Calculated properties

m-hafnium oxide, P_O defect, on the O site with 4 Hf neighbours at a mean 2.20 Å, net spin 0 μB at charge +5 and 1 μB at charge +4, in a metastable form at charge +5 by DFT (r2SCAN) (remark: it has rearranged away from the named sites; one charge is never the lowest (negative U); an unsure charge correction; one vibration describes it poorly; such barriers missed their lab check, and real ones can be far lower) → classical thermal barrier for electron capture from the 1D configuration-coordinate model, starting charge state +5 0.56 eV, non-radiative electron-capture barrier by Marcus theory, starting from charge state +5 0.18 eV